Crystal  Symmetry  Method  Result
Ru₂BaLiO₈  C2/m, #12  r²SCAN  calculated E_gap 0.0 eV
La4N2Se3  C2/m  r2SCAN+rVV10  CBM effective mass 0.74 m₀
RbPaV2O8  P-3m1  r²SCAN  valence-band separation E_v1 − E_v2 0.00 eV
CdGeTeO6  P-31c  r²SCAN  energy above hull (E_hull) 0.0 meV atom⁻¹; cohesive energy 4.14 eV atom⁻¹; ρ 6.30 g/cm^3; SOC-corrected formation energy -1.432 eV atom⁻¹